{"formula": "amorphous SiO2 with 4.1 OH/nm²", "case": "(cyclopentadienyl)tris(dimethylamido)hafnium adsorbed on a full inhibitor layer of butanoic acid (bound by nPrCOOH + OH* → C4H7O2* + H2O; 3.4 per nm²), less one molecule per cell,, 1.45 nm² supercell", "xc": "r²SCAN+rVV10", "remark": "one patch of a glass that a learned potential made; the slab has a lower form", "closest approach of the molecule's N to any surface H atom [Å]": 1.58, "height of the precursor Hf atom above the topmost heavy atom of the undisturbed layer [Å]": 0.5, "net Bader charge of the adsorbed molecule [e]": 0.14}
{"formula": "Cu2O(100) with 5.6 bridging OH per nm² (a model of copper's native oxide)", "case": "tetrakis(dimethylamido)hafnium adsorbed on a full inhibitor layer of bis(dimethylamino)dimethylsilane (bound by SiMe2(NMe2)2 + H* → SiC4H12N* + C2H7N; 1.4 per nm²), 1.43 nm² cell", "xc": "r²SCAN+rVV10", "closest approach of the molecule's N to any surface H atom [Å]": 2.07, "height of the precursor Hf atom above the topmost heavy atom of the undisturbed layer [Å]": 1.2, "net Bader charge of the adsorbed molecule [e]": 0.01}
{"formula": "β-Si3N4(0001) with 6.0 OH and 6.0 NH per nm²", "case": "tetrakis(dimethylamido)hafnium adsorbed, 1.50 nm² cell", "xc": "r²SCAN+rVV10", "remark": "the slab has a lower form", "closest approach of the molecule's N to any surface H atom [Å]": 1.76, "net Bader charge of the adsorbed molecule [e]": 0.15}